Simulation summary

compound, symmetry, case, functional, remark, result, experimental value
NiCu, P-6m2, -, DFT-PBEsol, doubtful, density of states within about 0.2 eV of the Fermi level 0.834 states/eV per atom, -
ZrVSi, P4/nmm, +4.5% shear strain between [001] and [100], DFT-PBE, -, density of states within about 0.2 eV of the Fermi level 0.502 states/eV per atom; energy relative to the unstrained cell 10.78 meV/atom; shear stress 4.640 GPa, -
HfSnO4, P-4m2, -, DFT-PBEsol, -, mean electron effective mass 0.29 m_e, -
Al2B4N5P, Amm2, -, rev-vdW-DF2, -, density of states within about 0.4 eV of the Fermi level 0.127 states/eV per atom, -
L12 AuCu3, Pm-3m, +0.75% shear strain between [110] and [001], DFT-PBEsol, -, density of states within about 0.2 eV of the Fermi level 0.284 states/eV per atom; mean Fermi velocity 8.287 10⁵ m/s; energy relative to the unstrained cell 0.137 meV/atom; shear stress 0.576 GPa, -
CrTaSe4, P-6m2, -, DFT (LDA), "doubtful: a missing or small moment may come from starting with too little spin, or none", density of states within about 0.2 eV of the Fermi level 0.474 states/eV per atom, -
Fe3Co2Pt, P4/mmm, -, DFT-PBE, -, net magnetic moment 1.98 μB/atom, -
Ba3GeS4, Pm-3m, -, B3LYP, -, computed smallest direct gap 2.367 eV, -
LiAuSe, P63/mmc, -, BLYP, -, volume 22.8 Å³/atom, -
In3PAsSb, Imm2, -, r2SCAN+D3(BJ), -, bulk modulus 58 GPa, -
ordered Mg0.5Zn0.5Si0.5Ge0.5O3, R3, -, DFT-PBE, -, volume 9.7 Å³/atom, -
PrBiSe2Cl2, P4mm, -, PBEsol+D3, -, net magnetic moment 0.33 μB/atom, -
Y2Sc2InN5, R3m, -, SevenNet-l3i5 (machine-learned potential), -, elastic constant C44 90.55 GPa; Poisson's ratio (Hill average) 0.270; longitudinal speed of sound in a polycrystal 7.395 km/s; transverse speed of sound in a polycrystal 4.154 km/s; elastic Debye temperature 582.8 K, -
CuIn5Se8, F-43m, -, DFT-r2SCAN, -, computed band gap 0.00 eV, CuIn5Se8 (phase not stated): band gap = 1.32 eV (ordered vacancy compound)
Au2InSnSb2, R3m, -, PET-OMAD-S (machine-learned potential), doubtful: it relaxed to a cell whose proportions differ from the given one's by over 8%, volume 25.0 Å³/atom, -
ordered Hg0.4Zn0.6Se0.2Te0.8, Imm2, -3% biaxial strain in the (001) plane, Stillinger-Weber (force field), -, "energy relative to the unstrained cell 9.537 meV/atom; mean in-plane stress, positive in tension -1.774 GPa", -